Task: estimate the HSE06 hybrid DFT result for a silver atom occupying a scandium lattice site (Ag<sub>Sc</sub>) in wolframite-type scandium tantalate (1 in 4).
Answer: calculated largest gap near E<sub>F</sub> 2.986 eV, calculated gap between the highest occupied and lowest unoccupied levels 1.640 eV, net spin magnetization integrated over the cell 2 Bohr magnetons and largest on-site spin moment 0.881 Bohr magnetons

Task: estimate the LDA+SOC result for a (001)-oriented dihafnium nitride surface (#58) (9.6 Å film).
Answer: calculated VBM–CBM gap 0.0 eV

Task: estimate the HSE06 hybrid DFT result for rubidium calcium chloride (#127).
Answer: calculated VBM–CBM gap 6.5 eV

Q: What does r2SCAN meta-GGA give for a neutral silver monovacancy (V<sub>Ag</sub>) (site 5 of 7) in Ag<sub>14</sub>PdPt (#38) (32-atom cell)?
A: The avg. 1NN radial relaxation around the defect (+ outward, − inward) is -0.032 angstrom and the maximum host-atom displacement Δr<sub>max</sub> is 0.079 angstrom.

Task: estimate the HSE06 hybrid DFT result for neutral boron in an interstitial position (B<sub>i</sub>) in MoBa<sub>2</sub>O<sub>4</sub> (#139) (35-atom cell).
Answer: average DOS within approximately ±0.4 eV of the Fermi level 0.262 states/eV per atom

Q: What does DFT-LDA give for a neutral Te vacancy in FrRb3Te2 (P-4m2) (24-atom cell, from the pure elements) (remark: doubtful: it includes the strain energy of another functional's geometry)?
A: The E<sub>form</sub> is 3.3 eV.

Q: What does GGA-PBEsol give for Nb<sub>4</sub>Li<sub>4</sub>S<sub>7</sub>O (#8)?
A: The electron effective mass is 0.82 m_e.

Q: What does r2SCAN+SOC give for a neutral selenium monovacancy (V<sub>Se</sub>) in ScYSe<sub>2</sub> (#164) (36-atom cell, from the pure elements) (remark: doubtful: it includes the strain energy of another functional's geometry)?
A: The E<sub>form</sub> is 4.9 eV.

Q: What does DFT-LDA give for the (100) surface of Cs2SrSn2S4 (C2/m) (7.9 Å film)?
A: The E<sub>vac</sub> − E<sub>CBM</sub> is 3.1 eV.

Task: estimate the DFT-LDA result for a (111)-oriented vacancy-ordered double perovskite cesium tellurium bromide surface (12.6 Å film).
Answer: E<sub>vac</sub> − E<sub>CBM</sub> 4.1 eV

Q: What does r2SCAN meta-GGA give for a (100)-oriented NiTiGe<sub>2</sub> surface (#129) (7.4 Å film)?
A: The workfunction is 4.4 eV.

Task: estimate the r2SCAN-L result for a cadmium atom occupying an indium lattice site (Cd<sub>In</sub>) (site 2 of 4) in ordered In<sub>0.75</sub>Ga<sub>0.25</sub>As (#38) (1 in 12) (remark: doubtful: it includes the strain energy of another functional's geometry).
Answer: ΔE<sub>sub</sub> 0.8 eV

Task: estimate the r2SCAN+D4 result for a neutral native oxygen interstitial (O<sub>i</sub>) in ordered CuIn<sub>0.75</sub>Al<sub>0.25</sub>O<sub>2</sub> (#12) (32-atom cell, from the pure elements) (remark: doubtful: it includes the strain energy of another functional's geometry).
Answer: E<sub>form</sub> -0.9 eV

Task: estimate the PET-OMAD-S (machine-learned potential) result for CaAs<sub>2</sub> (#62).
Answer: isotropic shear modulus μ (Hill approximation) 32.40 GPa, polycrystalline Young's modulus (Hill) 80.11 GPa, Poisson's ratio (Voigt–Reuss–Hill average) 0.236, longitudinal sound velocity v<sub>l</sub> (polycrystalline) 4.440 km/s, isotropic aggregate V<sub>S</sub> 2.609 km/s and elastic-constant Debye temperature T<sub>D</sub> 306.9 K

Task: estimate the r2SCAN meta-GGA result for the (010) surface of K2CaSn2S4 (C2/m) (6.0 Å film).
Answer: VBM depth below vacuum 4.3 eV

Task: estimate the PBEsol+DMFT result for neutral hydrogen in an interstitial position (H<sub>i</sub>) in Rh<sub>5</sub>MnSe<sub>8</sub> (#119) (28-atom cell).
Answer: highest long-lived on-site d-electron moment in the paramagnetic (PM) phase 3.841 Bohr magnetons and largest instantaneous d-shell magnetic moment 3.971 Bohr magnetons

Q: What does HSE06 hybrid DFT give for Ni<sub>2</sub>TiTe<sub>3</sub> (#11)?
A: The average DOS within approximately ±0.4 eV of the Fermi level is 0.527 states/eV per atom.

Task: estimate the r2SCAN+rVV10 result for a cobalt atom occupying a tellurium lattice site (Co<sub>Te</sub>) (site 3 of 3) in monoclinic arsenic telluride (1 in 18).
Answer: ⟨d<sub>NN</sub>⟩ (dopant site, 3-fold coordination) 2.366 angstrom and atomic volume change ΔΩ/Ω<sub>0</sub> -6.785 %

Task: estimate the r2SCAN meta-GGA result for MoSi7C8 (P3m1).
Answer: lattice constant a 3.087 angstrom and unit cell dimension c 20.64 angstrom

Task: estimate the HSEsol result for a (100)-oriented PdV<sub>4</sub> surface (#69) (9.2 Å film).
Answer: calculated VBM–CBM gap 0.0 eV

Q: What does r2SCAN meta-GGA give for a neutral gold monovacancy (V<sub>Au</sub>) (site 4 of 5) in Sn<sub>4</sub>GaAu<sub>5</sub> (#1) (30-atom cell)?
A: The avg. 1NN radial relaxation around the defect (+ outward, − inward) is 0.033 angstrom and the maximum host-atom displacement Δr<sub>max</sub> is 0.383 angstrom.

Q: What does HSE06 hybrid DFT give for neutral selenium on the tellurium site (Se<sub>Te</sub>) (site 1 of 3) in Hg<sub>6</sub>SSe<sub>2</sub>Te<sub>3</sub> (#1) (36-atom cell, from the pure elements) (remark: doubtful: it includes the strain energy of another functional's geometry)?
A: The E<sub>form</sub> is -0.2 eV.

Task: estimate the HSEsol result for the (110) surface of TiPt2CuAl2 (P2/m) (11.3 Å film).
Answer: average DOS within approximately ±0.2 eV of the Fermi level 0.329 states/eV per atom

Task: estimate the r2SCAN meta-GGA result for Ni<sub>2</sub>Co<sub>3</sub>O<sub>8</sub> (#12).
Answer: magnetic moment per atom 0.4 μB per atom